thortveitite-type Sc2Si2O7, Mn incorporated on the Si sublattice (Mn_Si), on 1 of 6 sublattice sites
functional: PBEsol+U
total magnetization of the cell: 3 μ_B
largest on-site spin moment: 2.790 μ_B

YAgSeTe [Cmm2], neutral Y-site vacancy (V_Y) (next to 4 Se and 2 Te), 32-site supercell
functional: DFT-r2SCAN
average outward breathing displacement of the defect's nearest neighbours: 0.070 Å
largest host-atom relaxation distance: 0.248 Å

ordered SnS0.5Se1.5 [R-3m], sheet, 2-layer
functional: rev-vdW-DF2
computed Eg (direct): 0.497 eV

Sr5Si4 [C2/m], (010) surface plane, d_slab = 9.6 Å
functional: DFT-HSE06
work function φ: 3.15 eV

Y6RhZn5 [Cmmm], (010) surface plane, d_slab = 22.2 Å
functional: DFT-r2SCAN
work function φ: 3.57 eV

ordered Ba0.25Ca0.75Pd2 [P3m1], La incorporated on the Ca sublattice (La_Ca) (next to 4 Ca and 12 Pd), on 1 of 9 sublattice sites
functional: DFT-r2SCAN
a-axis lattice constant: 5.495 Å
c: 9.032 Å
average of the 16 shortest interatomic distances from the doping site: 3.256 Å
relative change in volume per atom: 0.626 %

Hf3Ti3Ge2Si [P31m], neutral Ti-site vacancy (V_Ti), 27-site supercell
functional: DFT-PBEsol
density of states N(E) averaged over approximately EF ± 0.4 eV: 0.794 states/eV per atom

MgLaGa2Al [I-4m2], (100) surface plane, d_slab = 10.8 Å
functional: DFT-PBEsol
remark: doubtful
density of states N(E) averaged over approximately EF ± 0.2 eV: 0.426 states/eV per atom

Ca3SeC3 [P-6m2], (11-20) surface plane, d_slab = 8.1 Å
functional: DFT-r2SCAN
ionization potential: 3.18 eV

RhGaSe3, Sn substituting for Ga in a sheet, 1 in 4
functional: EV93
remark: doubtful
total magnetization of the cell: 0.333 μ_B
largest on-site spin moment: 0.066 μ_B

NaAgC2 [P4/mmm], neutral Ag-on-Na antisite, 32-atom cell
functional: DFT (LDA)
computed maximum bandgap in the neighbourhood of the Fermi energy: 0.753 eV
computed HOMO-LUMO gap: 0.753 eV

PdZn8 [I4/mmm]
functional: DFT-PBEsol
density of states N(E) averaged over approximately EF ± 0.4 eV: 0.264 states/eV per atom

Ga2In4AsSb5 [Pmm2]
functional: DFT-r2SCAN
formation energy from the elements: -0.25 eV atom⁻¹

YLuZn2P2O2 [P2/m]
functional: DFT-PBEsol
mean atomic volume: 15.7 Å³ per atom

D019 Fe3Ga
functional: PBEsol+DMFT
largest long-lived d-shell local moment in the paramagnetic state: 1.669 μ_B
largest unscreened (instantaneous) d-shell local moment: 2.287 μ_B

Lu2BiO2, (101) film, approximately 7 Å thick, indexed in the unit cell of the ordered structure
functional: DFT-HSE06
computed VBM–CBM gap: 0.00 eV

Mg2Zn3Ga4 [Fmmm], (110) surface plane, d_slab = 4.4 Å
functional: DFT-HSE06
computed VBM–CBM gap: 0.00 eV

SrGeF [R-3m], (11-20) surface plane, d_slab = 8.1 Å
functional: DFT-PBEsol
specific surface energy: 0.67 J m⁻²

MgPdAuZn [F-43m], (110) surface plane, d_slab = 11.1 Å
functional: rMS-RPBEl
work function φ: 4.22 eV

Mo2Br7Cl [Cm]
functional: r2SCAN+rVV10
D_calc: 4.894 g/cm3
average nearest-neighbor distance: 2.474 Å
a-axis lattice constant: 12.11 Å
unit cell dimension b: 6.876 Å
c: 8.594 Å
lattice parameter β (conventional cell): 131.7 degrees

Ru3PtGa4 [R-3m]
functional: DFT-PBEsol
second-order elastic constant C33: 352.9 GPa
second-order elastic constant C44: 101.1 GPa
VRH Poisson's ratio: 0.304
longitudinal wave velocity of the polycrystalline aggregate: 5.473 km s⁻¹
polycrystalline transverse sound velocity: 2.905 km s⁻¹
Debye characteristic temperature from elastic data: 405.2 K

CuTa2O6 [P-1]
functional: MVS
magnetic moment per atom: 0.11 μ_B/atom

La4GeBiTe2 [P2/m], In incorporated on the Bi sublattice (In_Bi), on 1 of 4 sublattice sites
functional: DFT (LDA)
density of states N(E) averaged over approximately EF ± 0.4 eV: 0.360 states/eV per atom

Hf2Ta3Nb3C8 [C2/m]
functional: r2SCAN+rVV10
density of states N(E) averaged over approximately EF ± 0.4 eV: 0.301 states/eV per atom